In<sub>3</sub>Ga<sub>4</sub>AsSb<sub>6</sub> in P1, neutral antimony-site vacancy (site 2 of 6), pure-element reservoirs, 28-atom supercell by optB86b-vdW (remark: doubtful: it includes the strain energy of another functional's geometry) → E<sub>f</sub> 1.8 eV